Calculated properties

When CrB-type AlHf [Cmcm] is calculated with LAK (remark: not checked against measurements), the specific Sharvin conductance, (001) plane is 0.442 ×10¹⁵ S/m², the specific Sharvin conductance, (100) plane is 0.833 ×10¹⁵ S/m², the specific Sharvin conductance, (010) plane is 0.410 ×10¹⁵ S/m², the specific Sharvin conductance, (110) plane is 0.816 ×10¹⁵ S/m², the specific Sharvin conductance, (101) plane is 0.747 ×10¹⁵ S/m² and the specific Sharvin conductance, (011) plane is 0.436 ×10¹⁵ S/m².
We ran transition-state theory on r2SCAN+rVV10 on the reaction Si-O + HBr → Si-Br + H-O of one molecule with one Si-O bond in organosilicate glass (SiCOH) with two methyl groups to three Si (modelled as Si27C18O45H54) (at one 1.64 Å bond picked for a low product, with the attacked Si bonded to 3 O and 1 C, and the leaving O to 2 Si at an angle of 134° to the bond) (remark: not checked against measurements; the glass is a bond-switching model; rough, as the saddle's unstable mode wasn't resolved; no tunnelling or back reaction) and found that its log10 prefactor (s⁻¹, incl. ZPE term, 900 °C) is 11.6.
We ran CCSD(T)//ωB97X-D3(BJ) on gaseous La(SiH3)Cl2 (name: dichloro(silyl)lanthanum) (remark: not checked against measurements) and found that its vertical ionisation energy (VIE) is 8.48 eV, its adiabatic ionisation energy is 7.64 eV, its vertical EA is 1.47 eV, its adiabatic electron affinity is 1.63 eV and its first VDE of the corresponding monoanion is 1.71 eV.
We ran r2SCAN meta-GGA on an O vacancy near the interface of Al2O3 on Ge(001) (1.4 Å into the amorphous Al2O3 from interface 1, the upper (001) face of Ge against Al2O3, at a site bonded to 1 Al + 1 Ge, Fermi level at the VBM of Ge, against O2 molecules) (remark: one site in one model; includes a wider rearrangement of the stack; the carrier is trapped on other atoms nearby; not checked against measurements) and found that its ΔE_f, charge state +1 is 3.04 eV.
When gaseous LaI2 (name: lanthanum diiodide) is calculated with ωB97M-V//ωB97X-D3(BJ), the La 6s weight in the hole orbital created by vertical ionization is 46 %, the La 5d weight in the hole orbital created by vertical ionization is 45 %, the fraction of the vertically ionized orbital outside the occupied free-atom shells is 8 % and the r_rms (ionized orbital, vertical ionization) is 2.1 Å.
We ran CCSD(T)//ωB97X-D3(BJ) on the ClO⁻ + F dissociation channel of electron attachment to an isolated ClOF molecule (remark: not checked against measurements) and found that its thermodynamic energy threshold E_thr at 0 K is -0.72 eV.
We ran HSE06 (relaxed in HSE06) on F on O's site in amorphous In-Zn oxide (In:Zn = 2:1) (remark: a learned potential made the glass; not checked against measurements; only 8 of 16 sites gave a value; some sites trap no further electrons; some of its traps are shallow in r2SCAN, and may ionise in a larger cell) and found that its site-to-site variation (standard deviation) of the +1/-1 defect level is 0.32 eV.
We ran B2GP-PLYP-D3(BJ)//ωB97X-D3(BJ) on the Hf(OH)⁻ + Cl dissociation channel of electron attachment to an isolated HfCl(OH) molecule (remark: not checked against measurements; the spin-orbit correction may lower a closed shell slightly too much) and found that its thermodynamic energy threshold E_thr at 0 K is 5.36 eV.
We ran ωB97M-V//PBE0-D3(BJ) on the gas-phase reaction Al(CH3)BrCl → Al(CH3)Cl + Br (remark: not checked against measurements) and found that its enthalpy change for the reaction at 298 K is 425.5 kJ/mol.
We ran ωB97M-V/C-PCM//B3LYP-D4 on the aqueous cleavage of the B-O bond of [B(OH)3-OH]⁻ by H2O2 (keeping its O-O bond) (1 M etchant, +3 explicit H2O, dissociative route) (remark: this method missed its lab check) and found that its Gibbs free energy barrier at 25 °C (largest rise from the reactants or any preceding minimum) is 45.2 kJ/mol and its log10 of the pseudo-first-order Eyring rate constant per bond in s⁻¹ at 25 °C and 1 mol/L etchant is 4.9.
When IrLu₃ [Pnma] (after r2SCAN structural relaxation, unit cell with c < a < b) is calculated with r2SCAN + SOC, the specific Sharvin conductance, (111) plane is 0.189 ×10¹⁵ S/m².
We ran optB88-vdW//r2SCAN+rVV10 on the reaction [C5H7O2]* + Mo(MeCp)(CO)2(NO) → [C5H7O2]Mo(MeCp)(CO)(NO)* + CO (Mo(MeCp)(CO)2(NO) = dicarbonyl(methylcyclopentadienyl)(nitrosyl)molybdenum) at a full inhibitor layer of acetylacetone (enol) (bound by Hacac + OH* → C5H7O2* + H2O; 3.6 per nm²), less one molecule per cell, on amorphous Al₂O₃ with 7.2 OH/nm² (1.11 nm² surface unit cell) (remark: not checked against measurements; one patch of a glass that a learned potential made; the slab has a lower form) and found that its ΔE, separated reactants → adsorbed products is 1.20 eV and its net reaction energy with reactants and products at infinite separation is 1.26 eV.
We ran LC-ωPBE-D3(BJ)/SMD//B3LYP-D4 on neutral Si–O bond hydrolysis in SiF₃–OSiH₃ (SiO₂ cluster model) in water (pure water, 3 explicit water molecules added, via the associative pathway) (remark: this method missed its lab check) and found that its complexation free energy at 25 °C (reactant complex minus separated reactants) is 24.6 kJ/mol, its relative Gibbs energy of TS1 (Si-O formation, 25 °C, separated reactants taken as zero) is 30.4 kJ/mol, its G_rel of the 1st intermediate (adduct, T = 25 °C, referenced to separated reactants) is 8.3 kJ/mol, its Gibbs free energy of the second intermediate (adduct) relative to the separated reactants at 25 °C is 2.6 kJ/mol, its ΔG(TS3, Si–O cleavage + H transfer) vs. separated reactants at 25 °C is 32.1 kJ/mol and its ΔG of the product complex vs. separated reactants (25 °C) is 12.8 kJ/mol.
We ran detailed balance with unit sticking on r2SCAN+rVV10//rev-vdW-DF2 on AlH₂Cl/CoAl(110) with mixed Al/Co termination (remark: the same calculation in rev-vdW-DF2 missed its lab check on binding energies; the slab's lower magnetic state isn't used) and found that its log10 of the thermal desorption rate constant k_des in s⁻¹ at 200 °C is -26.7, its log10 of the thermal desorption rate constant k_des in s⁻¹ at 300 °C is -19.3 and its log10 of the thermal desorption rate constant k_des in s⁻¹ at 400 °C is -14.1.
When a Zn atom (bonded to 4 O; 3.94 Å from the defect) at an O vacancy holding one H (charge +1; as H on metal; the missing O was bonded to 1 In and 3 Zn; nearest metals Zn at 1.8 Å, Zn at 2.0 Å, In at 2.2 Å, Zn at 2.6 Å and Ga at 3.3 Å) in amorphous InGaZnO₄ (a-InGaZnO₄) is calculated with r2SCAN meta-GGA (remark: not checked against measurements; a learned potential made the glass; without the cell's charged background, about 0.2 eV higher per unit of positive charge; with the core hole its sign may differ), the initial-state Zn 1s core-level binding energy shift relative to the Zn average in the defect-free film is 0.17 eV and the initial-state contribution to the Zn 1s binding energy shift, referenced to the same atom with no defect present is 0.10 eV.
We ran r2SCAN+rVV10 on the reaction Si-C + NH3 → Si-NH2 + H-C of one molecule with one Si-C bond in amorphous SiOCN network in which 11% of the atoms are hydrogen (simulation cell Si₄₀O₄₀N₁₈C₁₀H₁₄) (Si–C scission at a site chosen as representative, 1.86 Å bond, target Si bound to 2 O, 1 N and 1 C, leaving-group C to 2 H and 2 Si at 109°, 110° and 112° to the cleaved bond) (remark: the glass is a bond-switching model) and found that its zero-point shift in the energy of the molecular precursor state at the bond (free gas and empty glass as reference) is 0.09 eV, its zero-point correction to E_TS, with the free gas and the empty glass as reference is -0.02 eV and its zero-point vibrational energy correction to the reaction energy (isolated molecule and bare glass as reactants) is 0.13 eV.